First-principles data

According to PBEsol0, a two-dimensional (2D) nanosheet of ordered Sc$_2$Se$_{0.5}$S$_{2.5}$ (remark: doubtful) has an E$_{vac}$ − E$_{VBM}$ of 7.52 eV.
At the HSE06@PBE level, a two-dimensional (2D) nanosheet of ordered Hf$_{0.5}$Zr$_{0.5}$S$_2$ (uniaxially strained by +3.6% along a shortest lattice vector) shows an E$_{vac}$ − E$_{VBM}$ of 6.99 eV.
At the GGA-PBE level, a two-dimensional (2D) nanosheet of ordered Cd$_{0.5}$Mg$_{0.5}$Cl$_2$ shows an E$_{vac}$ − E$_{VBM}$ of 7.97 eV.
At the GGA-PBEsol level, a sheet of CrCl3 (+1% biaxial strain in its plane) shows an E$_{vac}$ − E$_{VBM}$ of 6.49 eV.
According to GGA-PBEsol, a two-dimensional (2D) nanosheet of LaLuGeI$_2$ (both in-plane lattice constants changed by +1.2%) (remark: doubtful) has an E$_{vac}$ − E$_{VBM}$ of 4.63 eV.
At the GGA-PBEsol level, a two-dimensional (2D) nanosheet of ZrS$_2$ (zirconium sulfide) (both in-plane lattice constants changed by -0.75%) shows an E$_{vac}$ − E$_{VBM}$ of 6.31 eV.
At the HSEsol level, a two-dimensional (2D) nanosheet of AgBiPCl (both in-plane lattice constants changed by -1%) (remark: doubtful) shows an E$_{vac}$ − E$_{VBM}$ of 4.45 eV.
According to PBE+D3, a two-dimensional (2D) nanosheet of SrPbPBr (remark: doubtful) has an E$_{vac}$ − E$_{VBM}$ of 6.09 eV.
At the GGA-PBE level, a two-dimensional (2D) nanosheet of ordered Sn$_{0.5}$Ge$_{0.5}$Bi$_2$Te$_4$ shows an E$_{vac}$ − E$_{VBM}$ of 5.00 eV.
According to GGA-PBE, a two-dimensional (2D) nanosheet of ordered W$_{0.5}$Mo$_{0.5}$Te$_2$ (both in-plane lattice constants changed by +1.2%) has an E$_{vac}$ − E$_{VBM}$ of 4.87 eV.
At the r²SCAN+rVV10 level, a sheet of Bi2InSb3Te9 (remark: doubtful) shows an E$_{vac}$ − E$_{VBM}$ of 5.16 eV.
According to r²SCAN, a two-dimensional (2D) nanosheet of CdCoBr$_4$ (cadmium cobalt bromide) has an E$_{vac}$ − E$_{VBM}$ of 6.91 eV.
According to GGA-PBE, a two-dimensional (2D) nanosheet of AgInI$_2$ (silver indium iodide) has an E$_{vac}$ − E$_{VBM}$ of 5.57 eV.
According to revPBE, a two-dimensional (2D) nanosheet of ordered BiGaSe$_{0.5}$S$_{1.5}$Te (remark: doubtful) has an E$_{vac}$ − E$_{VBM}$ of 5.15 eV.
According to HSE06@PBE, a two-dimensional (2D) nanosheet of BiSbTe$_3$ (both in-plane lattice constants changed by +3.2%) has an E$_{vac}$ − E$_{VBM}$ of 5.44 eV.
At the GGA-PBEsol level, a sheet of ScTeCl (remark: doubtful) shows an E$_{vac}$ − E$_{VBM}$ of 4.62 eV.
According to vdW-DF-cx, a two-dimensional (2D) nanosheet of ordered MoS$_{1.5}$Se$_{0.5}$ (remark: doubtful) has an E$_{vac}$ − E$_{VBM}$ of 5.67 eV.
At the HSE06@PBE level, a two-dimensional (2D) nanosheet of WSeTe shows an E$_{vac}$ − E$_{VBM}$ of 4.94 eV.
According to GGA-PBEsol, a two-dimensional (2D) nanosheet of HAlO$_2$ (-1.2% in-plane uniaxial strain perpendicular to the shortest lattice vector) has an E$_{vac}$ − E$_{VBM}$ of 5.69 eV.
At the HSE06@PBE level, a two-dimensional (2D) nanosheet of GeS shows an E$_{vac}$ − E$_{VBM}$ of 4.81 eV.
At the GGA-PBEsol level, a two-dimensional (2D) nanosheet of SnSe$_2$ (tin selenide) (both in-plane lattice constants changed by -1.5%) shows an E$_{vac}$ − E$_{VBM}$ of 5.82 eV.
According to rSCAN, a 2D sheet of Al₃TeSeS has an E$_{vac}$ − E$_{VBM}$ of 5.93 eV.
According to RPBE, a two-dimensional (2D) nanosheet of GeBi$_2$S$_2$Te$_2$ (remark: doubtful) has an E$_{vac}$ − E$_{VBM}$ of 5.19 eV.
At the HSE level, a two-dimensional (2D) nanosheet of ordered InTe$_{0.5}$Se$_{0.5}$ (both in-plane lattice constants changed by +3%) (remark: doubtful) shows an E$_{vac}$ − E$_{VBM}$ of 6.20 eV.
According to GGA-PBE, a two-dimensional (2D) nanosheet of SnBiSbSe$_4$ (remark: doubtful) has an E$_{vac}$ − E$_{VBM}$ of 5.52 eV.
According to DFT-LDA, a sheet of BiSbSe3 (-2% uniaxial strain along a shortest lattice vector) (remark: doubtful) has an E$_{vac}$ − E$_{VBM}$ of 5.86 eV.
At the GGA-PBE level, a sheet of MoTe2 (-1.2% biaxial strain in its plane) shows an E$_{vac}$ − E$_{VBM}$ of 4.83 eV.
According to r²SCAN, a two-dimensional (2D) nanosheet of InI$_3$ (indium iodide) has an E$_{vac}$ − E$_{VBM}$ of 6.69 eV.
At the GGA-PBEsol level, a two-dimensional (2D) nanosheet of ordered GaTe$_{0.5}$Se$_{0.5}$ (remark: doubtful) shows an E$_{vac}$ − E$_{VBM}$ of 5.11 eV.
At the HSE06@PBE level, a two-dimensional (2D) nanosheet of ordered GeS$_{0.25}$Se$_{0.25}$Te$_{0.5}$ (both in-plane lattice constants changed by +0.8%) shows an E$_{vac}$ − E$_{VBM}$ of 4.69 eV.
According to r²SCAN, a two-dimensional (2D) nanosheet of PtS$_2$ (platinum sulfide) has an E$_{vac}$ − E$_{VBM}$ of 6.64 eV.
At the HSE06@PBE level, a two-dimensional (2D) nanosheet of TlGaS$_2$ (thallium gallium sulfide) (remark: doubtful) shows an E$_{vac}$ − E$_{VBM}$ of 7.10 eV.